Simulation summary

At the a mean-field microkinetic model on rev-vdW-DF2 (worse than guessing on published processes) level, thermal ALD of Ir on Ir(111) from Ir(acac)(CO)2, then O3, then H2 (doses: 10 Pa for 2 s then 100 Pa for 10 s then 100 Pa for 10 s, with 5 s purges, acac: acetylacetonate) (remark: this model missed its lab check; the model has no sink for the precursor's carbon, so any that stays limits growth; no growth of Ir; that may be false, as this functional puts deposition too far uphill) shows a net Ir atom uptake per ALD cycle at 100 °C of 0.045 atoms/nm². According to a mean-field microkinetic model on optB88-vdW//rev-vdW-DF2 (worse than guessing on published processes), IrSi thermal ALD (Ir(CH2CHCH2)(CO)3 → SiH3CH3 pulse sequence) on IrSi(011) (Si-terminated, b < a < c) (doses: 10 Pa for 2 s then 100 Pa for 10 s, with 5 s purges) (remark: this model missed its lab check; growth from the precursor alone may be false; the model has no sink for the precursor's carbon, so any that stays limits growth; unlimited, CVD-like growth from an endless supply of gas, off the film's composition, with solid C favoured; the amount may depend on the film's assumed reach) has a net Ir atom uptake per ALD cycle at 300 °C of 20 atoms/nm² and a net Si atom uptake per ALD cycle at 300 °C of 33 atoms/nm².